Calculated properties

- a free-standing (001) film of 6 cation layers cut from tetragonal (P42/nmc) HfO2, indexed on a 3.6 × 3.6 × 5.2 Å cell, 1×2 cell, bare: one-shot HSE06 on r2SCAN+rVV10 orbitals and geometries (remark: not checked against measurements; it may have no barrier to the lower form; only metastable) surface energy (mean of both faces) 1.34 J/m², energy relative to the bulk monoclinic (P21/c) phase 509.1 meV per cation
- free-standing (010) slab of polar orthorhombic (Pca21) ZrO2 with 8 cation layers, polar axis c, bare: one-shot HSE06 on r2SCAN+rVV10 orbitals and geometries (remark: not checked against measurements) surface energy (mean of both faces) 1.75 J/m², energy relative to the bulk monoclinic (P21/c) phase 428.3 meV per cation, energy of the crystal that it was cut from relative to the bulk monoclinic (P21/c) phase 62.4 meV per cation
- m-Hf0.5Zr0.5O2 (111) slab in vacuum (P21/c, 3 cation layers), Hf and Zr in alternate planes, bare: PBEsol on r2SCAN+rVV10 geometries (remark: not checked against measurements) surface energy (mean of both faces) 1.32 J/m², energy relative to the bulk monoclinic (P21/c) phase 674.1 meV per cation, magnitude of the difference between its faces' vacuum levels 0.01 eV